DFT results

1. PaRb$_{2}$S$_{6}$U in #225: r2SCAN+rVV10 CBM effective mass 2.80 m0
2. MgAu5Bi in P4/mmm: r²SCAN mean Bader atomic volume of magnesium 5.5 Å3, mean Bader atomic volume of gold 22.0 Å3, mean Bader atomic volume of bismuth 26.8 Å3
3. CaCl$_{6}$KSb in #149: r2SCAN+rVV10 shifted to the HSE06 gap refractive index at 589 nm (E ⊥ c) 1.91, index of refraction along c at a wavelength of 589 nm 1.87
4. Cu$_{2}$In$_{3}$NiSc$_{2}$Zr in #38: r²SCAN ΔE$_{f}$ -0.44 eV atom⁻¹
5. CaCrNbO$_{6}$Sr in #7: r2SCAN+U Neel temperature 16 K, mean-field ordering temperature 33 K, Weiss temperature θ$_{W}$ -102 K, magnon bandwidth 7.8 meV, fastest spin-wave speed 4.3 km s⁻¹, spin-wave velocity along the slowest direction 2.8 km s⁻¹
6. Ti2Ni3PdAl2 in P-4m2: r²SCAN CIELAB lightness L* 74, CIELAB a* 0.00, CIELAB b* -2, CIELAB chroma 2
7. CoCrV$_{6}$ in #200: r²SCAN interband imaginary permittivity ε″ at 0.5 eV 119, interband imaginary permittivity ε″ at 0.75 eV 73, interband imaginary permittivity ε″ at 1 eV 69, interband imaginary permittivity ε″ at 1.25 eV 55, interband imaginary permittivity ε″ at 1.5 eV 54, interband imaginary permittivity ε″ at 2 eV 38
8. Cs2Rb3InBr6 in C2/m: r2SCAN+rVV10 shifted to the HSE06 gap refractive index extrapolated to infinite wavelength 1.72, high-frequency dielectric constant ε$_{∞}$ 2.95, refractive index at 589 nm 1.76, optical birefringence (λ → ∞) 0.008, birefringence Δn at 589 nm 0.008, Abbe number 23